DFT results

Calculations on a free-standing (-111) film of 6 cation layers cut from monoclinic (P21/c) Hf0.5Zr0.5O2 (Hf and Zr in alternate planes, 2×1 cell, bare, doped with 1 Si for Hf per 88 Å² cell, dopants in the second cation layer) with PBEsol on r²SCAN+rVV10 geometries (remark: the same calculation in r2SCAN+rVV10 missed its lab check) yield a segregation energy from the film's middle (negative if favorable) of -0.021 eV per Si.